{"compound": "rutile (titanium(IV) oxide)", "system": "(100) slab, t_film = 6.9 Å", "method": "GGA-PBE", "remark": "doubtful: it includes the strain energy of another functional's geometry", "surface energy γ [J m⁻²]": 0.75, "experimental value": "TiO2 (rutile, P42/mnm): mean surface energy 2.2 J/m² (calorimetry)"}
{"compound": "YGa2", "system": "(11-20) film, about 13 Å thick, with Li for the outermost Ga", "method": "GGA-PBE", "work function [eV]": 3.59}
{"compound": "PbSnI6", "space_group": "R3", "method": "MACE-MPA-0+D3(BJ) (machine-learned potential)", "lowest Γ-point phonon frequency excluding acoustic modes (imaginary reported as negative) [cm⁻¹]": 28.71}
{"compound": "Pt3PdGeSi3", "space_group": "Pm", "system": "neutral V_{Ge} center, 32-atom supercell", "method": "GGA-PBEsol", "average outward movement of the atoms coordinating the defect site [Å]": -0.049, "largest displacement of a host atom [Å]": 0.161}
{"compound": "Bi3SbTe6", "space_group": "Cm", "system": "isolated sheet, 1-layer", "method": "DFT-LDA", "electron affinity [eV]": 4.68}
{"compound": "Hf2Zr3NbN6", "space_group": "P2/m", "system": "neutral O_{i} center, 24-atom supercell", "method": "r²SCAN", "density of states within about 0.4 eV of the Fermi energy [states/eV per atom]": 0.267}
{"compound": "In4Ga2P3As3", "space_group": "Cm", "method": "GGA-PBEsol", "remark": "doubtful: the gap is so narrow that the bands may be crossed or inverted", "theoretical energy gap [eV]": 0.04}
{"compound": "MgCdS2", "space_group": "P3m1", "system": "As_{S} center (next to 3 Cd and 1 Mg), 1 of 18 replaced", "method": "PBE+D3(BJ)", "total magnetic moment per cell [μB]": 0.998, "maximum local spin moment [μB]": 0.244}
{"compound": "NiCu2", "space_group": "I4/mmm", "system": "neutral Ni_{Cu} center, 27-atom supercell", "method": "GGA-PBE", "average outward movement of the atoms coordinating the defect site [Å]": -0.009, "largest displacement of a host atom [Å]": 0.012}
{"compound": "HfZrNbS6", "space_group": "Cm", "method": "PBE+D3(BJ)", "V/N [Å3/atom]": 20.3}
{"compound": "ScInN2", "space_group": "P4/nmm", "system": "neutral V_{Sc} center, 32-atom supercell", "method": "HSE", "theoretical widest gap in the density of states around E_F [eV]": 1.312, "theoretical energy of the lowest unoccupied state relative to the highest occupied state [eV]": 0.000}
{"compound": "Hf5VC2N4", "space_group": "Cm", "system": "Ti_{Hf} center (site 3 of 5), 1 of 15 replaced", "method": "r²SCAN", "remark": "doubtful: it includes the strain energy of another functional's geometry", "ΔE_sub [eV]": 0.66}
{"compound": "wolframite indium orthotantalate(001)", "space_group": "P2/c", "system": "t_film = 5.2 Å", "method": "HSE06@PBE", "theoretical energy gap [eV]": 4.51}
{"compound": "zirconium disulphide(001)", "space_group": "P21/c", "system": "t_film = 12.4 Å", "method": "GGA-PBEsol", "mean nearest-neighbor separation [Å]": 2.473, "film thickness measured between the outermost atomic centers [Å]": 11.73, "min. internuclear distance [Å]": 2.350}
{"compound": "SOD-magnesium monoxide(001)", "system": "t_film = 6.6 Å", "method": "HSEsol", "electron affinity [eV]": 3.51, "experimental value": "MgO (Fm-3m): electron affinity 0.85 eV"}
{"compound": "Y3Sc5N8", "space_group": "Cmm2", "method": "MACE-MPA-0 (machine-learned potential)", "B_0 [GPa]": 189}
{"compound": "MgZn3Se4", "space_group": "Pm-3m", "method": "PET-OMat-S (machine-learned potential)", "B_0 [GPa]": 72}
{"compound": "hafnium zirconate(010)", "space_group": "Pc", "system": "t_film = 10.1 Å", "method": "HSE06@PBE", "electron affinity [eV]": 3.02}
{"compound": "delta-tungsten mononitride(11-20)", "system": "t_film = 5.7 Å", "method": "r2SCAN+rVV10", "remark": "doubtful", "density of states within about 0.2 eV of the Fermi energy [states/eV per atom]": 0.246}
{"compound": "CdSnGe2Te2", "space_group": "R3m", "method": "PBE+D3(BJ)", "lattice parameter along the a axis [Å]": 4.190, "lattice constant c [Å]": 35.64}
{"compound": "barium monotelluride", "system": "slab model of the (110) surface, ~10 Å thick, outermost Ba replaced by Cd", "method": "revTPSS", "electron affinity [eV]": 5.23}
{"compound": "CdCl2-type cobaltous chloride", "space_group": "R-3m", "system": "isolated sheet, 1-layer", "method": "HSE", "remark": "doubtful: the differences between the cells may be largely numerical noise or rounding", "E_vac − E_VBM [eV]": 7.97}
{"compound": "tin monocarbide", "space_group": "P63mc", "system": "neutral V_{Sn} center (site 1 of 2), (0001) biaxial strain ε = +0.8%, 32-atom cell, Sn-rich limit", "method": "r2SCAN+D3(BJ)", "remark": "doubtful: it includes the strain energy of another functional's geometry", "E_form [eV]": 6.19}
{"compound": "KHgSb", "space_group": "P63/mmc", "system": "neutral V_{K} center, 24-atom supercell, referenced to the pure elements", "method": "GGA-PBEsol", "remark": "doubtful", "E_form [eV]": 2.24}
{"compound": "Ca4SiGe", "space_group": "P4/mmm", "method": "GGA-PBEsol", "lattice parameter along the a axis [Å]": 5.029, "lattice constant c [Å]": 7.113}
{"compound": "MgCd3", "system": "slab model of the (0001) surface, ~10 Å thick, outermost Mg replaced by Na", "method": "GGA-PBEsol", "mean nearest-neighbor separation [Å]": 3.053, "out-of-plane distance between the outermost atoms [Å]": 9.271, "nearest-neighbor distance between a substituted site and the rest of the film [Å]": 3.196}
{"compound": "In2Ga3BAl2P8", "space_group": "Pm", "method": "GGA-PBEsol", "V/N [Å3/atom]": 20.2}
{"compound": "ScCoTe", "space_group": "F-43m", "method": "PET-OMat-S (machine-learned potential)", "V/N [Å3/atom]": 18.5}
{"compound": "FePd", "space_group": "R-3m", "method": "GGA-PBE", "lattice parameter along the a axis [Å]": 2.715, "lattice constant c [Å]": 13.05}
{"compound": "MnCoPd2(110)", "space_group": "Pmmm", "system": "t_film = 8.9 Å", "method": "GGA-PBE", "net magnetic moment μ [Bohr magnetons per atom]": 1.65}
{"compound": "HfPtSi", "space_group": "Pnma", "system": "neutral V_{Pt} center, 24-atom supercell", "method": "r²SCAN", "average outward movement of the atoms coordinating the defect site [Å]": -0.043, "largest displacement of a host atom [Å]": 0.122}
{"compound": "Al5PAs4(100)", "space_group": "I-4", "system": "t_film = 4.5 Å", "method": "GGA-PBEsol", "E_vac − E_VBM [eV]": 5.61}